Computed values

The reaction ZrI* + 3 F* → Zr vacancy + ZrF3I(g) at a top Zr atom (originally bonded to 6 F; already out on the surface, 6.4 Å from its lattice site) on fluorinated monoclinic ZrO2(-111), with 18.0 F per nm² (in a rebuilt form of the surface, 1.33 nm² cell) was studied in RPBE//r2SCAN+rVV10 (remark: not checked against measurements; the surface has many rebuilt forms, and lower ones may exist; the surface is metastable, as it has a lower form), where its desorption energy of the etch product equals 0.76 eV.